Simulation summary

SrPb2Bi [P4/mmm] | PBEsol (remark: without LO-TO splitting) | highest phonon wavenumber at q = 0 (without LO–TO splitting) 126 1/cm
GdTi2Mn3 [P4/mmm] | PBEsol (remark: not the ground state) | minimum optical phonon frequency ω_min at the Γ point (imaginary modes negative) 66.34 1/cm
LuOsH6 [R-3m] | SCAN+rVV10 | N(E) within ~0.2 eV of EF 0.149 states/eV per atom | spin polarization around the Fermi energy -68.33 % | maximum site-projected spin moment 0.787 Bohr magnetons
YAlF6 [Fm-3m] | PBEsol | atomic volume 15.7 Å³/atom
TaPd2 [Cmcm], ε_biax = +0.8% in the (001) plane | HSE06 (remark: doubtful; without LO-TO splitting) | highest phonon wavenumber at q = 0 (without LO–TO splitting) 220 1/cm
SrHfF6 [Fm-3m], input structure in space group R-3 | PBEsol | formation energy -3.86 eV per atom
LuAu2In2 [I4/mmm] | HSE06 (remark: doubtful) | N(E) within ~0.2 eV of EF 0.354 states/eV per atom
PbRe2O6 [P-31m] | PBEsol (remark: doubtful) | elastic tensor component C44 39.40 GPa | Poisson's ratio from the Hill-averaged bulk and shear moduli 0.335 | polycrystalline P-wave velocity 4.033 km/s | polycrystalline transverse sound velocity 2.009 km/s | elastic-constant Debye temperature TD 278.8 K